a single gas-phase pair of neutral Ne and Xe atoms (spin-polarized (unrestricted), lowest state found) was studied in scalar-relativistic r²SCAN, where its expectation value of S² at a separation of 1.1 Å equals 0.00, its expectation value of S² at a separation of 1.2 Å equals 0.00, its expectation value of S² at a separation of 1.3 Å equals 0.00, its expectation value of S² at a separation of 1.4 Å equals 0.00, its expectation value of S² at a separation of 1.5 Å equals 0.00 and its expectation value of S² at a separation of 1.6 Å equals 0.00.